First-principles data

Formula	Space group	Theory	Bulk modulus B_0 [GPa]
Li₂SiS₃	Cc	PBEsol	37
MgGa₂SeS₂Te	P1	PBEsol	37